{"formula": "wurtzite GaN", "sg": "P63mc", "case": "B on Ga's site next to Be on Ga's site, charge 0, Cs symmetry, local vibrational mode: the 4th highest of 11", "xc": "r2SCAN", "remark": "may lie within the host's longitudinal optical band", "angle of the mode eigenvector to the crystallographic c axis at the defect's boron atom [degrees]": 88}
{"formula": "hexagonal lanthanum sesquioxide", "sg": "P-3m1, trigonal", "case": "complex formed by an Al-on-La substitution and a Si-on-La substitution, charge -1, C1 symmetry, local vibrational mode: the 6th highest of 7, mainly a stretch of O-Al", "xc": "r2SCAN", "remark": "the structure may be metastable in r2SCAN", "angle of the mode eigenvector to the crystallographic c axis at the defect's aluminum atom [degrees]": 15}